First-principles data

monoclinic Hf2N2O (space group C2/m, no. 12) was studied in DFT-r2SCAN, where its volume equals 13 Å³/atom.
Within DFT-r2SCAN, SrClBr (space group P4/nmm) is found to have a volume of 31 Å³/atom.
Within DFT-PBEsol, orthorhombic In2Ga3Sb5 (space group Imm2, no. 44) is found to have a volume of 31 Å³/atom.
monoclinic AcAlTe2 (space group P2_1/m, no. 11) was studied in r2SCAN+SOC, where its volume equals 32 Å³/atom.